Computed values

At the r2SCAN meta-GGA level, an In atom (bonded to 6 O; to 5 O without the defect; 2.91 Å from the defect) at interstitial H (charge -1; as a hydroxyl; nearest metals Ga at 2.6 Å, In at 2.7 Å, In at 2.9 Å, In at 2.9 Å and Ga at 2.9 Å) in amorphous In-Ga-O with In:Ga = 1:1 (remark: such values missed their lab check, which had only other elements; a learned potential made the glass; metals trap two of the electrons, and in HSE06 such forms are almost never as stable as charge +1) shows a quadrupole coupling constant C_Q of ¹¹⁵In of 309 MHz and a η (EFG) of 0.89.
According to LAK on r2SCAN geometries, an In atom (bonded to 5 O; 3.10 Å from the defect) at interstitial H (charge +1; as a hydroxyl; nearest metals Ga at 2.5 Å, In at 2.6 Å, In at 2.8 Å, In at 2.8 Å and In at 3.1 Å) in amorphous phase of In-Ga-Zn-O with 2:3:1 cation stoichiometry (remark: such values missed their lab check, which had only other elements; a learned potential made the glass) has a quadrupole coupling constant C_Q of ¹¹⁵In of -192 MHz.
According to r2SCAN meta-GGA, an In atom (neighbours O at 2.13, 2.16, 2.19, 2.22, 2.25 and 2.37 Å; nearest metal In at 3.26 Å; 2.53 Å from the defect) at interstitial H (charge +1; as a hydroxyl; nearest metals In at 2.5 Å, In at 2.7 Å, In at 2.7 Å, In at 2.8 Å and In at 2.9 Å) in amorphous In-Ga-O with In:Ga = 2:1 (remark: such values missed their lab check, which had only other elements; a learned potential made the glass) has a quadrupole coupling constant C_Q of ¹¹⁵In of 180 MHz and a η (EFG) of 0.48.
At the HSE06 on r2SCAN geometries level, an In atom (with a share of the trapped electrons; neighbours O at 2.12, 2.15, 2.19 and 2.23 Å; nearest metal In at 2.91 Å; 5.06 Å from the defect) at an O vacancy holding one H (charge -1; as H on metal; the missing O was bonded to 3 In and 1 Ga; nearest metals In at 1.9 Å, In at 2.0 Å, Ga at 2.1 Å, In at 2.7 Å and Ga at 3.7 Å) in amorphous In-Ga-O with In:Ga = 3:1 (remark: such values missed their lab check, which had only other elements; a learned potential made the glass; it may ionize in a larger cell; metals trap two of the electrons, and in HSE06 such forms are almost never as stable as charge +1) shows a quadrupole coupling constant C_Q of ¹¹⁵In of 276 MHz and a η (EFG) of 0.44.
At the r2SCAN meta-GGA level, an In atom (bonded to 5 O at 2.04 to 2.18 Å) in amorphous In-Zn-O with In:Zn = 2:1 (defect-free, melt-quenched sample 4) (remark: such values missed their lab check, which had only other elements; a learned potential made the glass) shows a quadrupole coupling constant C_Q of ¹¹⁵In of 282 MHz and a η (EFG) of 0.58.
According to r2SCAN meta-GGA, an In atom (bonded to 6 O; to 5 O without the defect; 3.91 Å from the defect) at an O vacancy (charge +2; the missing O was bonded to 2 In and 1 Ga; nearest metals Ga at 2.2 Å, In at 2.5 Å, Ga at 2.5 Å, In at 2.9 Å and In at 3.5 Å) in amorphous In-Ga-O with In:Ga = 1:2 (remark: such values missed their lab check, which had only other elements; a learned potential made the glass) has a quadrupole coupling constant C_Q of ¹¹⁵In of -108 MHz and a η (EFG) of 0.81.
At the HSE06 on r2SCAN geometries level, an In atom (bonded to 6 O; 3.48 Å from the defect) at interstitial H (charge -1; as a hydroxyl; nearest metals Ga at 2.6 Å, Ga at 2.6 Å, In at 2.6 Å, Ga at 2.6 Å and In at 2.7 Å) in amorphous phase of In-Ga-Zn-O with 3:2:1 cation stoichiometry (remark: such values missed their lab check, which had only other elements; a learned potential made the glass; it may ionize in a larger cell; metals trap two of the electrons, and in HSE06 such forms are almost never as stable as charge +1) shows a quadrupole coupling constant C_Q of ¹¹⁵In of 159 MHz.
At the LAK on r2SCAN geometries level, an In atom (bonded to 5 O and 1 H; to 5 O without the defect; 2.00 Å from the defect) at an O vacancy with one H 4.1 Å away (charge +1; as H on metal; the missing O was bonded to 4 In; the metals nearest to the vacant site are In at 2.2 Å, In at 2.3 Å, In at 2.5 Å, In at 2.7 Å and Zn at 2.9 Å) in amorphous In-Zn-O with In:Zn = 5:1 (remark: such values missed their lab check, which had only other elements; a learned potential made the glass) shows a quadrupole coupling constant C_Q of ¹¹⁵In of -61 MHz.
According to r2SCAN meta-GGA, an In atom (bonded to 4 O at 2.06 to 2.14 Å) in amorphous In$_{2}$O$_{3}$ (a-In$_{2}$O$_{3}$) (defect-free, melt-quenched sample 6) (remark: such values missed their lab check, which had only other elements; a learned potential made the glass) has a quadrupole coupling constant C_Q of ¹¹⁵In of 237 MHz and a η (EFG) of 0.34.
According to HSE06 on r2SCAN geometries, an In atom (bonded to 6 O; 3.54 Å from the defect) (the higher in coupling of 2 such) at an O vacancy with one H 2.1 Å away (charge -1; as H on metal; the missing O was bonded to 1 In and 3 Zn; the metals nearest to the vacant site are Zn at 1.6 Å, Zn at 1.9 Å, In at 2.0 Å, Zn at 2.7 Å and Zn at 3.3 Å) in amorphous In-Ga-Zn oxide (In:Ga:Zn = 3:1:1) (remark: such values missed their lab check, which had only other elements; a learned potential made the glass; it may ionize in a larger cell; metals trap two of the electrons, and in HSE06 such forms are almost never as stable as charge +1) has a quadrupole coupling constant C_Q of ¹¹⁵In of 228 MHz.
According to r2SCAN meta-GGA, an In atom (bonded to 6 O; 2.56 Å from the defect) at an O vacancy (charge +2; the missing O was bonded to 3 In and 1 Zn; nearest metals Zn at 2.2 Å, In at 2.4 Å, In at 2.5 Å, In at 2.6 Å and In at 3.0 Å) in amorphous In-Ga-Zn oxide (In:Ga:Zn = 5:1:3) (remark: such values missed their lab check, which had only other elements; a learned potential made the glass) has a quadrupole coupling constant C_Q of ¹¹⁵In of 180 MHz and a η (EFG) of 0.86.
At the r2SCAN meta-GGA level, an In atom (bonded to 6 O; 3.46 Å from the defect) at an O vacancy holding one H (charge +1; as H on metal; the missing O was bonded to 3 Ga; nearest metals Ga at 2.0 Å, Ga at 2.1 Å, Ga at 2.2 Å, In at 3.5 Å and In at 3.7 Å) in amorphous In-Ga-O with In:Ga = 1:5 (remark: such values missed their lab check, which had only other elements; a learned potential made the glass) shows a quadrupole coupling constant C_Q of ¹¹⁵In of 175 MHz and a η (EFG) of 0.72.